DFT results

Fe_6 cluster adsorbed on Cu(111), lowest flat-lying form by r2SCAN+rVV10 → shortest Fe-Fe distance within the cluster 2.34 Å, shortest distance to a surface Cu atom 2.42 Å, net Bader charge on the cluster 1.05 e, net Hirshfeld spin moment on the cluster 19.1 μB, adhesion energy against the free cluster frozen in this shape (positive if bound) 10.88 eV
diffusion of the pair of substitutional W and a vacancy on Ti sites in bulk C54 TiSi2 by RPBE (remark: not checked against measurements) → migration barrier 5.18 eV